Simulation summary

Sr2Ni6Sn in C2/m by DFT (PBEsol) => atomic volume 16 Å³/atom
K2SnBr4(100) in C2/m, 12.4 Å film by DFT (r2SCAN) => ionization potential 6.5 eV
Y2ZrAs3 in I4/mmm, (110) surface, 5.6 Å film by HSEsol => electronic density of states near the Fermi level (within about 0.2 eV) 0.226 states/eV per atom
Sc4Rh5In in P4/mmm, (110) surface, 9.1 Å film by hybrid DFT (HSE06) => calculated band gap 0.0 eV
AlAsSiS in P3m1, freestanding sheet, 3 layers by HSEsol (remark: doubtful) => ionization potential 6.3 eV
La2Ni3AgSi4 in P-4m2, neutral nickel vacancy (V_{Ni}) (4-fold site), 30-atom cell by DFT (PBEsol) => electronic density of states near the Fermi level (within about 0.4 eV) 0.471 states/eV per atom
ZrOs3B2 in P6/mmm by MACE-MPA-0 (machine-learned potential) => modulus of rigidity (Hill average) 98.77 GPa, Hill-averaged Young's modulus 263.4 GPa, elastic constant C11 379.7 GPa, elastic constant C12 274.4 GPa, elastic constant C13 143.4 GPa, elastic constant C33 487.9 GPa
ScHfCo2 in P4/mmm by PET-OMat-S (machine-learned potential) => lowest q = 0 optical phonon frequency ν_opt (minus sign if imaginary) 108.2 cm⁻¹
V6Mo in R-3 by MACE-MPA-0 (machine-learned potential) => atomic volume 14 Å³/atom
CrIr3(111) in Pm-3m, 6.5 Å film by DFT (r2SCAN) (remark: doubtful) => surface energy γ 2.6 J m-2
RbMnVCl6(11-20) in P312, 6.3 Å film by DFT-LDA => largest single-site spin moment (m_max) 4.277 μB
MoV4SSe9 in R3m, neutral V vacancy (site 4 of 4), 45-atom cell, from the pure elements by r²SCAN+D3(BJ) (remark: doubtful: it includes the strain energy of another functional's geometry) => formation energy 5.0 eV